First-principles data

1. H6K3Mn [Fm-3m]: r2SCAN magnetic moment per atom 0.00 μ_B/atom
2. HfNbV4 [F-43m]: r2SCAN magnetic moment per atom 0.30 μ_B/atom